r²SCAN predicts that AgMnF3 in Pnma has a largest local moment of 4.22 Bohr magnetons, a Js of 0.00 T and an energetic preference for ferromagnetism over the lowest-lying alternative ordering of -38 meV per magnetic atom.

r²SCAN gives Li5FeN2 in P6/mmm a largest local moment of 2.56 Bohr magnetons, a Js of 0.00 T, a spin polarization ratio at the Fermi energy (absolute value) of 0.0 % and an energetic preference for ferromagnetism over the lowest-lying alternative ordering of -35 meV per magnetic atom.